First-principles data

monoclinic Ge$_2$P$_2$S$_6$ (P2$_1$/c) | HSE06 | calculated smallest direct gap 2.66 eV
ScPS4 (C2/m) | HSE06 | calculated smallest direct gap 2.52 eV